ScCo2NiC [P4/mmm] / DFT (LDA) / mean density of states in a window of roughly ±0.4 eV centred on EF 0.684 states/eV per atom
Ta4CuGa [I422], substitutional Mn on the Cu site, 1/4 substitution / DFT-PBEsol / mean density of states in a window of roughly ±0.4 eV centred on EF 0.779 states/eV per atom
Sc2InSe [P6_3/mmc] / optPBE-vdW / mean density of states in a window of roughly ±0.4 eV centred on EF 0.621 states/eV per atom
Ir3Ge [I4/mcm], neutral Ge vacancy, 32-atom cell / r2SCAN+D3(BJ)-ATM / mean density of states in a window of roughly ±0.4 eV centred on EF 0.763 states/eV per atom
Ba3Mg2In7 [C2/m], neutral Mg-site vacancy, periodic cell with 36 atoms / r2SCAN+SOC / mean density of states in a window of roughly ±0.4 eV centred on EF 0.444 states/eV per atom
Hf6InGaN [P3m1] / rVV10 / mean density of states in a window of roughly ±0.4 eV centred on EF 0.850 states/eV per atom / Γ-point frequency of the computational cell's topmost phonon branch 459.8 cm-1 / formation energy referenced to the P-3m1 phases of Hf6In2N and Hf6Ga2N 8.969 meV atom⁻¹
Nb4B2SnP [P-6m2], neutral P-site vacancy, periodic cell with 32 atoms / DFT-PBEsol / mean density of states in a window of roughly ±0.4 eV centred on EF 0.439 states/eV per atom
Nb3W4 [R-3m] / DFT-r2SCAN / mean density of states in a window of roughly ±0.4 eV centred on EF 0.567 states/eV per atom